DFT results

hybrid DFT (HSE06) predicts that Al on Hf's site next to Sc on Hf's site in monoclinic HfO2 (P21/c) has a M_tot (q = -2) of 0 μ_B.